{"compound": "Ga3As2Sb", "space_group": "Cmc2_1, orthorhombic", "system": "(110)-oriented surface, 12.1 Å film", "method": "r2SCAN+rVV10", "electron affinity χ [eV]": 3.88}